DFT results

[PBEsol] Fe₃Ru₅Co₂Ni₄ (Amm2, no. 38) (remark: doubtful): net spin moment = 0.4 μB/atom
[PBEsol] Sr₂Ru₃O₈(110) surface (C2/m, no. 12), thickness t = 16.2 Å: net spin moment = 0.1 μB/atom
[BEEF-vdW] GdVO₄ (gadolinium vanadate) (I4₁/a, no. 88), (001) face, thickness t = 5.6 Å: net spin moment = 1.2 μB/atom
[SOGGA] LaNiO6I (P312), (11-20) surface, 5.2 Å film: net spin moment = 0.2 μB/atom